First-principles data

According to PET-MAD-S 1.6 (machine-learned potential), Ti3Ta3Al2C4 (P-3m1) has a second-order elastic constant C44 of 146.0 GPa.